At the r2SCAN level, ZrRhAu<sub>2</sub> (P4/nmm, tetragonal) shows an ε″ (interband, 0.5 eV) of 41, an ε″ (interband, 0.75 eV) of 30, an ε″ (interband, 1 eV) of 18, an ε″ (interband, 1.25 eV) of 19, an ε″ (interband, 1.5 eV) of 20 and an ε″ (interband, 2 eV) of 18.
At the r2SCAN level, Sr<sub>2</sub>AuZn<sub>4</sub>Si<sub>3</sub> (P-4m2, tetragonal) shows an ε″ (interband, 0.5 eV) of 28, an ε″ (interband, 0.75 eV) of 16, an ε″ (interband, 1 eV) of 21, an ε″ (interband, 1.25 eV) of 14, an ε″ (interband, 1.5 eV) of 12 and an ε″ (interband, 2 eV) of 15.
At the r2SCAN+rVV10 level, NiCo<sub>2</sub>Te<sub>6</sub> (P-31m, trigonal) shows an ε″ (interband, 0.5 eV) of 32, an ε″ (interband, 0.75 eV) of 27, an ε″ (interband, 1 eV) of 29, an ε″ (interband, 1.25 eV) of 25, an ε″ (interband, 1.5 eV) of 22 and an ε″ (interband, 2 eV) of 21.
According to r2SCAN, LaY<sub>3</sub>Cu<sub>2</sub> (P4/mmm, tetragonal) has an ε″ (interband, 0.5 eV) of 59, an ε″ (interband, 0.75 eV) of 42, an ε″ (interband, 1 eV) of 44, an ε″ (interband, 1.25 eV) of 30, an ε″ (interband, 1.5 eV) of 22 and an ε″ (interband, 2 eV) of 13.
At the r2SCAN level, ordered AuIn<sub>0.5</sub>Ga<sub>0.5</sub> (C2/m, monoclinic) shows an ε″ (interband, 0.5 eV) of 51, an ε″ (interband, 0.75 eV) of 63, an ε″ (interband, 1 eV) of 29, an ε″ (interband, 1.25 eV) of 30, an ε″ (interband, 1.5 eV) of 43 and an ε″ (interband, 2 eV) of 21.
According to r2SCAN, YAu<sub>2</sub>Zn<sub>4</sub> (P4<sub>2</sub>/mnm, tetragonal) has an ε″ (interband, 0.5 eV) of 86, an ε″ (interband, 0.75 eV) of 66, an ε″ (interband, 1 eV) of 48, an ε″ (interband, 1.25 eV) of 31, an ε″ (interband, 1.5 eV) of 29 and an ε″ (interband, 2 eV) of 21.
According to r2SCAN, YZn<sub>3</sub>Si (I4mm, tetragonal) has an ε″ (interband, 0.5 eV) of 43, an ε″ (interband, 0.75 eV) of 38, an ε″ (interband, 1 eV) of 28, an ε″ (interband, 1.25 eV) of 18, an ε″ (interband, 1.5 eV) of 19 and an ε″ (interband, 2 eV) of 26.
According to r2SCAN, LuNiAl (P-62m, hexagonal) has an ε″ (interband, 3 eV) of 14 and an ε″ (interband, 5 eV) of 6.6.
According to r2SCAN, Zr<sub>3</sub>NiIr<sub>2</sub>Al<sub>3</sub> (P-62m, hexagonal) has an ε″ (interband, 0.5 eV) of 48, an ε″ (interband, 0.75 eV) of 25, an ε″ (interband, 1 eV) of 26, an ε″ (interband, 1.25 eV) of 30, an ε″ (interband, 1.5 eV) of 38 and an ε″ (interband, 2 eV) of 23.
At the r2SCAN level, Sc<sub>2</sub>CoNi (Fm-3m, cubic) shows an ε″ (interband, 0.5 eV) of 16, an ε″ (interband, 0.75 eV) of 12, an ε″ (interband, 1 eV) of 13, an ε″ (interband, 1.25 eV) of 17, an ε″ (interband, 1.5 eV) of 23 and an ε″ (interband, 2 eV) of 12.
At the r2SCAN level, Ba<sub>3</sub>Au<sub>2</sub>Al<sub>4</sub> (C2/m, monoclinic) shows an ε″ (interband, 3 eV) of 8.6 and an ε″ (interband, 5 eV) of 5.0.
According to r2SCAN, NaAuSn (Pnma, orthorhombic) has an ε″ (interband, 3 eV) of 9.2 and an ε″ (interband, 5 eV) of 3.8.
According to r2SCAN, La3Al2Si2 (C2/m) has an ε″ (interband, 3 eV) of 15 and an ε″ (interband, 5 eV) of 8.4.
At the r2SCAN+rVV10 level, Ta<sub>2</sub>TeSe<sub>2</sub> (C2/m, monoclinic) shows an ε″ (interband, 0.5 eV) of 18, an ε″ (interband, 0.75 eV) of 14, an ε″ (interband, 1 eV) of 16, an ε″ (interband, 1.25 eV) of 9.7, an ε″ (interband, 1.5 eV) of 9.5 and an ε″ (interband, 2 eV) of 10.
At the r2SCAN level, Y<sub>3</sub>Ru<sub>2</sub>Hg (P4/mmm, tetragonal) shows an ε″ (interband, 3 eV) of 11 and an ε″ (interband, 5 eV) of 7.5.
According to r2SCAN, Pd3Bi2Sb (Cmcm) has an ε″ (interband, 0.5 eV) of 91, an ε″ (interband, 0.75 eV) of 64, an ε″ (interband, 1 eV) of 53, an ε″ (interband, 1.25 eV) of 39, an ε″ (interband, 1.5 eV) of 25 and an ε″ (interband, 2 eV) of 13.